Within r2SCAN+rVV10//rev-vdW-DF2, the reaction OSiO* → SiO* + O* on Ru(0001) (remark: the same calculation in rev-vdW-DF2 missed its lab check) is found to have an activation barrier from the adsorbed reactant of 0.85 eV.
Within optB88-vdW//rev-vdW-DF2, the surface reaction CH3NH_ads → CH2NH_ads + H_ads on single-crystal Mo(111) (remark: the same calculation in rev-vdW-DF2 missed its lab check) is found to have an activation barrier from the adsorbed reactant of 0.74 eV.